DFT (r2SCAN) gives an indium–tantalum defect pair (In_Hf–Ta_Hf) in monoclinic HfO2 (defect charge of 0) an O Bader charge (one atom, 1.2 Å from the defect center) of -1.25 e, an O Bader charge (one atom, 1.3 Å from the defect center) of -1.24 e, an O Bader charge (one atom, 2.4 Å from the defect center) of -1.25 e, a partial charge q from Bader analysis of one O atom 2.6 Å away from the defect center, the lower in signed value of 2 types there of -1.34 e, a q_Bader(O) for one atom 2.6 Å from the defect center (higher of 2 distinct values at this distance) of -1.28 e and an O Bader charge (one atom, 2.7 Å from the defect center) of -1.33 e.
r2SCAN+rVV10 predicts that the reaction S-S + HCl → S-Cl + H-S of one molecule with one S-S bond in glassy GeS2 (at one 2.06 Å bond picked as typical, with the attacked S bonded to 1 S and 1 Ge, and the leaving S to 1 S and 1 Ge at an angle of 94° to the bond, with the molecule beside it, before it reacts) (remark: a learned potential made the glass) has a S(attacked)–S(leaving) distance of 2.07 angstrom, a r(S_attacked–Cl_molecule) of 3.78 angstrom, a Cl–H distance (Cl from the molecule, H the transferred atom) of 1.29 angstrom and a S···H distance (leaving atom to transferred atom) of 2.48 angstrom.
r2SCAN+rVV10 predicts that the reaction Al-N + H2S → Al-SH + H-N of one molecule with one Al-N bond in glassy AlN (lowest obtained in a survey of bonds of the same type) (remark: barely checked against measurements; a learned potential made the glass; probably about 0.2 eV too low, to judge by coupled cluster on molecules; the search is unsure in glasses with a metal; the molecule may have easier ways to react; the attacked bond doesn't fully break) has a transition-state energy relative to the gas-phase molecule and pristine glass of 1.87 eV.
HSE06 on r2SCAN geometries predicts that a Zn atom (bonded to 4 O at 1.87 to 2.06 Å) in amorphous In-Zn oxide (In:Zn = 2:1) (defect-free, quenched sample 6) (remark: such values missed their lab check; a learned potential made the glass) has a QCC C_Q for Zn-67 of 23.2 MHz.
DFT (r2SCAN) predicts that an In atom (with a share of the trapped electrons; neighbours O at 2.11, 2.11, 2.26 and 2.42 Å; nearest metal Ga at 2.74 Å; 1.66 Å from the defect) at an O vacancy with one H 3.6 Å away (charge -1; as H on metal; the missing O was bonded to 3 In and 1 Ga; the metals nearest to the vacant site are Ga at 1.3 Å, In at 1.7 Å, In at 2.6 Å, In at 2.6 Å and In at 3.7 Å) in a-InGaO (In:Ga = 3:1) (remark: such values missed their lab check, which had only other elements; a learned potential made the glass; metals trap two of the electrons, and in HSE06 such forms are almost never as stable as charge +1) has a ¹¹⁵In quadrupolar coupling constant C_Q of -279 MHz and a quadrupole asymmetry parameter η of 0.65.
HSE06-D3(BJ)//r2SCAN+rVV10 gives the etch step (*NH)2(*O)SiF + HF(g) + H2O(g) → (*NH)2SiF2 + *OH + H2O(g) (HF breaking the Si-O back bond, with H2O as the proton's relay; NH in place of two of the site's O neighbours) on hydroxylated (101) face of α-cristobalite (SiO2) bearing 4.9 Q³ silanols per nm² (1.63 nm² slab model) a computed thin-slab bandgap (before the etch step, surface states included) of 6.76 eV, an E_HOMO − E_vac of the slab before reaction of -8.11 eV, a lowest unoccupied level of the slab relative to the vacuum level before reaction of -1.35 eV, a computed HOMO–LUMO gap of the thin slab after the step (including surface states, any gaseous product removed) of 6.79 eV, a highest occupied eigenvalue of the reacted slab, referenced to the vacuum level, with no gas-phase products present of -8.17 eV and a slab LUMO energy vs. vacuum after reaction, with any gas-phase product removed of -1.38 eV.
HISS predicts that O-site F in amorphous In-Zn mixed oxide ([In]:[Zn] = 1:5) (O site, d(O–Zn) = 1.98, 2.01 Å and d(O–In) = 2.16, 2.23 Å in the pristine structure) (remark: a learned potential made the glass; not checked against measurements; one site in one model) has a Fermi level, counted upwards from the conduction band minimum, at which the ion takes two electrons and parts into a neutral O vacancy and a distant ion (charge +1) of 0.24 eV.
dielectric-dependent r2SCAN hybrid on r2SCAN geometries gives Cu_Al substitutional defect at a 30° Shockley partial with As core in AlAs (F-43m, No. 216) (Burgers vector 1/6⟨112⟩, line along ⟨110⟩, glide plane (111), core structure: glide set, with its core atoms paired along the line, one defect per 16.1 Å of line) (remark: the same calculation in r2SCAN missed its lab check in Si; includes the potential of a charged line, which depends on the cell) a defect–dislocation binding energy for q = -1, positive for attraction of 0.93 eV.
DFT (r2SCAN) gives an excess carbon atom in a-Ru37Ta37N26 (in one cell, at the highest saddle of the easiest endless path, with nearby atoms Ru 1.83, Ru 1.88, Ru 2.02, Ru 2.11 Å away) (remark: a learned potential made the glass) an AIM charge of C of -0.83 e, an approximate volume change per added C atom of 10.3 Å3 and a largest displacement of any host atom (here Ru) of 0.51 angstrom.
r2SCAN + one-dimensional multiphonon theory with HSE06 coupling gives a carbon-on-oxygen substitution (C_O) in ZnO (total magnetic moment 1 μB for q = +3 and 0 μB for q = +2, metastable configuration at q = +3) (remark: one charge is never the lowest (negative U); the repulsion is overstated; such values missed their lab check badly, and real capture can be far faster) a hole-capture cross section of the +2 charge state at room temperature, direct multiphonon process of 1.6e-23 cm².
LAK with a full core hole on r2SCAN geometries gives an O atom (of a hydroxyl; neighbours Ga at 1.96 Å (which has 5 O), Ga at 2.05 Å (6 O), Ga at 2.14 Å (5 O); H at 0.992 Å; 0.99 Å from the defect) at interstitial H (charge +1; as a hydroxyl; nearest metals Ga at 2.4 Å, Ga at 2.4 Å, Ga at 2.5 Å, Ga at 2.5 Å and Ga at 2.6 Å) in non-crystalline Ga2O3 (broadened by 1 eV, energy scale aligned to the experimental peak of ZnO) (remark: such values missed their lab check; a learned potential made the glass) an E_onset (O K-edge, σ = 0.25 Mb) of 534.44 eV, a centre of gravity of the oxygen K-edge X-ray absorption spectrum over 528–548 eV of 540.04 eV, a 1st peak energy in O K-XANES (of 3 peaks) of 537.9 eV, a photon energy of O K-edge absorption peak 2 of 3 of 541.1 eV and an O K-edge absorption peak energy (3rd of 3 peaks) of 544.9 eV.
ωB97M-V/SMD//B3LYP-D4 gives the first transition state in the aqueous cleavage of the Si-N bond of Si(OH)F2-NHSiH3 (a cluster model of silicon nitride) by HO2⁻ (keeping its O-O bond) (3 further explicit waters, etchant at 1 mol/L, associative path; at this point: Si-O forms) a Si–N(leaving group) Wiberg bond index of 0.81, a partial charge on the central Si from IAO population analysis of 1.99 e, an IAO charge on the leaving N of -1.22 e and a Wiberg bond order (WBO) of the forming silicon–oxygen bond of 0.07.